LaAcCs2Se2S2 [P2/m] | LDA (remark: doubtful: it includes the strain energy of another functional's geometry) | enthalpy of mixing ΔH_mix from the P2/m end members Cs2AcLaS4 and Cs2AcLaSe4 13.13 meV/atom
LaAcCs2SeS3 [Pm] | B3PW91 (remark: doubtful: it includes the strain energy of another functional's geometry) | enthalpy of mixing ΔH_mix from the P2/m end members Cs2AcLaS4 and Cs2AcLaSe4 1.585 meV/atom